Calculated properties

| compound | system | functional | remark | B-O distance at the transition state (a bond that the reaction forms) [Å] | O-H distance at the transition state (a bond that the reaction breaks) [Å] | B-Cl distance at the transition state (a bond that the reaction breaks) [Å] |
|---|---|---|---|---|---|---|
| α-cristobalite SiO2(101) with 4.9 single silanols per nm² | reaction O-H* + BCl3 + MeNH2 → O-BCl2* + MeNH2·HCl (first ligand exchange), 1.63 nm² cell | r2SCAN+rVV10 | the saddle covers only a later part of the step | 1.36 | 4.67 | 2.26 |